Calculated properties

At the optB88-vdW level, CoNi2Al3 in P-3m1 shows an average DOS within approximately ±0.4 eV of the Fermi level of 0.576 states/eV per atom.